La2Zn6Ga3 (space group P-62m) by r²SCAN → partial DOS of La 5d states at EF per eV and La atom 0.91, partial DOS of La 4f states at EF per eV and La atom 0.12, partial DOS of Zn 3d states at EF per eV and Zn atom 0.016, partial DOS of Ga 4s states at EF per eV and Ga atom 0.019, partial DOS of Ga 4p states at EF per eV and Ga atom 0.64
HfNbB4 (space group P6/mmm) by r²SCAN → partial DOS of Hf 5d states at EF per eV and Hf atom 0.30, partial DOS of Nb 4d states at EF per eV and Nb atom 0.65, partial DOS of B 2p states at EF per eV and B atom 0.084
tetragonal Pd4YLaSi4 (space group P4/mmm, no. 123) by r²SCAN → partial DOS of La 5d states at EF per eV and La atom 0.63, partial DOS of La 4f states at EF per eV and La atom 0.077, partial DOS of Y 4d states at EF per eV and Y atom 0.58, partial DOS of Pd 4d states at EF per eV and Pd atom 0.32, partial DOS of Si 3p states at EF per eV and Si atom 0.35
MgRh6Al5 (space group Immm) by r²SCAN → partial DOS of Rh 4d states at EF per eV and Rh atom 0.16, partial DOS of Al 3p states at EF per eV and Al atom 0.088
tetragonal Rh2La2Sb (space group P4/mbm, no. 127) by r²SCAN → partial DOS of La 5d states at EF per eV and La atom 0.45, partial DOS of La 4f states at EF per eV and La atom 0.089, partial DOS of Rh 4d states at EF per eV and Rh atom 0.48, partial DOS of Sb 5s states at EF per eV and Sb atom 0.034, partial DOS of Sb 5p states at EF per eV and Sb atom 0.65
orthorhombic BiTlRbCs (space group Imm2, no. 44) by r²SCAN+rVV10 → partial DOS of Tl 6s states at EF per eV and Tl atom 0.025, partial DOS of Tl 6p states at EF per eV and Tl atom 0.31, partial DOS of Bi 6s states at EF per eV and Bi atom 0.006, partial DOS of Bi 6p states at EF per eV and Bi atom 0.14
MgCu7 (space group Fm-3m) by r²SCAN → partial DOS of Cu 3d states at EF per eV and Cu atom 0.099
orthorhombic RhCaGe2 (space group Cmcm, no. 63) by r²SCAN → partial DOS of Ca 3d states at EF per eV and Ca atom 0.30, partial DOS of Rh 4d states at EF per eV and Rh atom 0.46, partial DOS of Ge 4s states at EF per eV and Ge atom 0.048, partial DOS of Ge 4p states at EF per eV and Ge atom 0.36
trigonal La2NF2 (space group P-3m1, no. 164) by r²SCAN+rVV10 → partial DOS of La 5d states at EF per eV and La atom 0.68, partial DOS of La 4f states at EF per eV and La atom 0.13, partial DOS of N 2p states at EF per eV and N atom 0.033, partial DOS of F 2p states at EF per eV and F atom 0.034
orthorhombic Sn3NiBa2 (space group Fmmm, no. 69) by r²SCAN → partial DOS of Ba 5d states at EF per eV and Ba atom 0.50, partial DOS of Ni 3d states at EF per eV and Ni atom 1.01, partial DOS of Sn 5s states at EF per eV and Sn atom 0.017, partial DOS of Sn 5p states at EF per eV and Sn atom 0.52
trigonal Rh2CaP2 (space group P-3m1, no. 164) by r²SCAN → partial DOS of Ca 3d states at EF per eV and Ca atom 0.28, partial DOS of Rh 4d states at EF per eV and Rh atom 0.64, partial DOS of P 3p states at EF per eV and P atom 0.41
monoclinic Ti2ScS4 (space group C2/m, no. 12) by r²SCAN → partial DOS of Sc 3d states at EF per eV and Sc atom 0.30, partial DOS of Ti 3d states at EF per eV and Ti atom 1.13, partial DOS of S 3p states at EF per eV and S atom 0.069
cubic CdAgMgY (space group F-43m, no. 216) by r²SCAN → partial DOS of Y 4d states at EF per eV and Y atom 1.10, partial DOS of Ag 4d states at EF per eV and Ag atom 0.053, partial DOS of Cd 4d states at EF per eV and Cd atom 0.011
orthorhombic In4Co2Sc5 (space group Pbam, no. 55) by r²SCAN → partial DOS of Sc 3d states at EF per eV and Sc atom 0.56, partial DOS of Co 3d states at EF per eV and Co atom 0.38, partial DOS of In 5s states at EF per eV and In atom 0.021, partial DOS of In 5p states at EF per eV and In atom 0.28
orthorhombic Bi3ScBa (space group Pbcm, no. 57) by r²SCAN+rVV10 → partial DOS of Ba 5d states at EF per eV and Ba atom 0.47, partial DOS of Sc 3d states at EF per eV and Sc atom 0.66, partial DOS of Bi 6s states at EF per eV and Bi atom 0.021, partial DOS of Bi 6p states at EF per eV and Bi atom 0.43
rhombohedral AlNi6Ca2Si (space group R-3, no. 148) by r²SCAN → partial DOS of Ca 3d states at EF per eV and Ca atom 0.23, partial DOS of Ni 3d states at EF per eV and Ni atom 0.75, partial DOS of Al 3p states at EF per eV and Al atom 0.32, partial DOS of Si 3p states at EF per eV and Si atom 0.52
orthorhombic In2Ni4GdLa (space group Pmm2, no. 25) by r²SCAN → partial DOS of La 5d states at EF per eV and La atom 0.49, partial DOS of La 4f states at EF per eV and La atom 0.059, partial DOS of Gd 5d states at EF per eV and Gd atom 0.39, partial DOS of Gd 4f states at EF per eV and Gd atom 0.028, partial DOS of Ni 3d states at EF per eV and Ni atom 0.42, partial DOS of In 5s states at EF per eV and In atom 0.037
orthorhombic Ru3Ti2Ge (space group Cmmm, no. 65) by r²SCAN → partial DOS of Ti 3d states at EF per eV and Ti atom 0.19, partial DOS of Ru 4d states at EF per eV and Ru atom 0.049, partial DOS of Ge 4s states at EF per eV and Ge atom 0.005, partial DOS of Ge 4p states at EF per eV and Ge atom 0.019
hexagonal ZrRh2Sb (space group P6_3/mmc, no. 194) by r²SCAN → partial DOS of Rh 4d states at EF per eV and Rh atom 0.35, partial DOS of Zr 4d states at EF per eV and Zr atom 0.78, partial DOS of Sb 5s states at EF per eV and Sb atom 0.012, partial DOS of Sb 5p states at EF per eV and Sb atom 0.40
tetragonal AlAu4 (space group I4/m, no. 87) by r²SCAN → partial DOS of Au 5d states at EF per eV and Au atom 0.072, partial DOS of Al 3p states at EF per eV and Al atom 0.28
monoclinic Zn2Pd8Nb (space group C2/m, no. 12) by r²SCAN → partial DOS of Nb 4d states at EF per eV and Nb atom 1.53, partial DOS of Pd 4d states at EF per eV and Pd atom 0.35, partial DOS of Zn 3d states at EF per eV and Zn atom 0.012
orthorhombic Fe3ScB4 (space group Cmcm, no. 63) by r²SCAN → partial DOS of Sc 3d states at EF per eV and Sc atom 0.12, partial DOS of Fe 3d states at EF per eV and Fe atom 0.59, partial DOS of B 2p states at EF per eV and B atom 0.081
hexagonal Ti5BSb3 (space group P6_3/mcm, no. 193) by r²SCAN → partial DOS of Ti 3d states at EF per eV and Ti atom 0.58, partial DOS of B 2p states at EF per eV and B atom 0.092, partial DOS of Sb 5s states at EF per eV and Sb atom 0.005, partial DOS of Sb 5p states at EF per eV and Sb atom 0.038
monoclinic AuPt4La7 (space group Cm, no. 8) by r²SCAN → partial DOS of La 5d states at EF per eV and La atom 0.93, partial DOS of La 4f states at EF per eV and La atom 0.099, partial DOS of Pt 5d states at EF per eV and Pt atom 0.085, partial DOS of Au 5d states at EF per eV and Au atom 0.056
orthorhombic PaAgS3 (space group Pmc2_1, no. 26) by r²SCAN → partial DOS of Ag 4d states at EF per eV and Ag atom 0.015, partial DOS of Pa 6d states at EF per eV and Pa atom 0.018, partial DOS of Pa 5f states at EF per eV and Pa atom 0.064, partial DOS of S 3p states at EF per eV and S atom 0.025
rhombohedral Ga2Au4CuSr (space group R-3m, no. 166) by r²SCAN → partial DOS of Sr 4d states at EF per eV and Sr atom 0.38, partial DOS of Cu 3d states at EF per eV and Cu atom 0.097, partial DOS of Au 5d states at EF per eV and Au atom 0.096, partial DOS of Ga 4s states at EF per eV and Ga atom 0.11, partial DOS of Ga 4p states at EF per eV and Ga atom 0.50
orthorhombic AlIn2Pt2PdHf3 (space group Amm2, no. 38) by r²SCAN → partial DOS of Hf 5d states at EF per eV and Hf atom 0.36, partial DOS of Pd 4d states at EF per eV and Pd atom 0.070, partial DOS of Pt 5d states at EF per eV and Pt atom 0.13, partial DOS of In 5s states at EF per eV and In atom 0.018, partial DOS of In 5p states at EF per eV and In atom 0.11, partial DOS of Al 3p states at EF per eV and Al atom 0.097
monoclinic Pt2IrRh4Fe (space group P2/m, no. 10) by r²SCAN → partial DOS of Fe 3d states at EF per eV and Fe atom 0.45, partial DOS of Rh 4d states at EF per eV and Rh atom 1.06, partial DOS of Ir 5d states at EF per eV and Ir atom 0.73, partial DOS of Pt 5d states at EF per eV and Pt atom 0.94
tetragonal InNi9Sb2 (space group P4/mmm, no. 123) by r²SCAN → partial DOS of Ni 3d states at EF per eV and Ni atom 0.39, partial DOS of In 5s states at EF per eV and In atom 0.005, partial DOS of In 5p states at EF per eV and In atom 0.097, partial DOS of Sb 5s states at EF per eV and Sb atom 0.005, partial DOS of Sb 5p states at EF per eV and Sb atom 0.25
Mg2HfNbN4 (space group P2/m) by r²SCAN → partial DOS of Hf 5d states at EF per eV and Hf atom 0.22, partial DOS of Nb 4d states at EF per eV and Nb atom 0.93, partial DOS of N 2p states at EF per eV and N atom 0.12
LaCoAs2 (space group P4/nmm) by r²SCAN → partial DOS of La 5d states at EF per eV and La atom 0.50, partial DOS of La 4f states at EF per eV and La atom 0.10, partial DOS of Co 3d states at EF per eV and Co atom 0.85, partial DOS of As 4s states at EF per eV and As atom 0.022, partial DOS of As 4p states at EF per eV and As atom 0.24
tetragonal Zr9S2 (space group I4_1/amd, no. 141) by r²SCAN → partial DOS of Zr 4d states at EF per eV and Zr atom 0.93, partial DOS of S 3p states at EF per eV and S atom 0.071